First-principles data

the reaction CH3CHC* → CH2CHC* + H* on Sc/Si-terminated ScSi(010) (axes c < a < b); harmonic transition-state theory on optB88-vdW//rev-vdW-DF2 (remark: the same calculation in rev-vdW-DF2 missed its lab check on barriers); log₁₀ of the forward rate constant k_f (s⁻¹) at 200 °C 5.2; log₁₀ of the forward rate constant k_f (s⁻¹) at 300 °C 6.6; log₁₀ of the forward rate constant k_f (s⁻¹) at 400 °C 7.6; log10(k_rev/s⁻¹) at 300 °C, per site at unit coverages 4.9
the aqueous equilibrium [RuBr(H2O)5]²⁺ + Br⁻ ⇌ [RuBr2(H2O)4]⁺ + H2O; PBE0-D3(BJ)/SMD//B3LYP-D4 with 12 explicit outer waters (remark: the same calculation in ωB97M-V/SMD missed its lab check; the method's mean absolute error on like measurements is 3.3 log units); log10 of the complex formation constant at 25 °C 1.1